First-principles data

We ran DFT-PBEsol on Mg4TiPt5 (110) (P4/mmm) (film thickness 8.3 Å) and found that its density of electronic states g(E) within roughly 0.2 eV on either side of the Fermi level is 0.505 states/eV per atom. When F substituting for O (next to 2 Ge) in GdMnGe2O7 (Cmme) (1 in 28) is calculated with RS-DDH, the computed largest energy gap near the Fermi level is 2.571 eV, the computed energy gap between occupied and unoccupied states is 0.725 eV, the total spin moment per cell is 45 Bohr magnetons and the maximum local spin moment is 6.936 Bohr magnetons.